According to DFT-r2SCAN, FeNi2Zn [P4/mmm] has a largest atomic moment of 3.06 μB, a magnetisation of 1.04 T, a size of the spin polarisation at Fermi level of 66 % and a lead of parallel spins over the best other order of 27 meV per magnetic atom.
According to DFT-r2SCAN, a neutral copper vacancy in CuAl2SnSiAs5 [Cm] has a change of the net moment by a vacancy of 0.00 μB.
According to DFT-r2SCAN, Cr4AlB5 [Cmcm] has a bulk modulus of 220 GPa.
According to DFT-r2SCAN, Zr4O2N3 [R-3m] has a magnetic moment of 0.00 μB per atom.
According to r2SCAN+rVV10, HgCl2 [P42/mnm] has a formation energy of -0.83 eV per atom. When HgCl2 (Pnma) is measured, the formation enthalpy is -224 kJ/mol (298 K).
At the r2SCAN+D4 level, BC7 [P63/mmc] shows a magnetic moment of 0.00 μB per atom.
According to r2SCAN+rVV10, EuMg3(BF4)8 [C2/m] has a volume of 11.2 Å³ per atom.
At the DFT-r2SCAN level, CsBe2ScAl6V2O18 [R-3m] shows a mean surface energy of the equilibrium shape of 0.45 J/m², a share of the equilibrium shape on its main form of face of 75 %, a flatness of the equilibrium shape of 5.45, an elongation of the equilibrium shape of 1 and a formation energy of a 5 nm particle of -3.011 eV per atom.
According to G0W0 with spin-orbit coupling, CaSnTe2 [R-3m] has a computed band gap of 1.49 eV.
At the DFT-HSE06 level, La3ZnAlO7 [P63] shows a computed least direct gap of 4.99 eV.
At the the study of a defect in HSE06 (with r2SCAN's lattice and size correction) level, tin on the gallium site in LaNd3Ga4O12 [Pm] (remark: 4f levels left out) shows a defect's acceptor level by HSE06, above the valence-band top of 5.04 eV, a defect's deepest level by HSE06, from the nearer band edge of 0.42 eV and a dopant donor level below the conduction-band bottom, by HSE06 of 0.42 eV.
At the DFT-r2SCAN level, interstitial O in Ti2Ge [P63/mmc] shows a binding energy of one added O atom of 2.84 eV, a volume that one added O atom takes up of 11.7 Å³ and a change of the cell's net moment with one O atom added of 1.04 μB.
According to DFT-HSE06, Ca2GeSiN4 [I-4] has a computed least direct gap of 5.05 eV, a density of 3.92 g/cm³ and an energy above competing phases of 17 meV/atom.
According to DFT-r2SCAN, Co7Pt24Si [Pm-3m] has a density of 18.32 g/cm³, an energy above competing phases of 39 meV/atom, a cohesive energy of 5.59 eV/atom and a states at Fermi level of 0.81 per eV per atom.
At the DFT-r2SCAN level, Co9GeSi2 [Pmmn] shows a computed band gap of 0.00 eV.
At the DFT-HSE06 level, La7YGa8O24 [Pm] shows a computed band gap of 5.46 eV.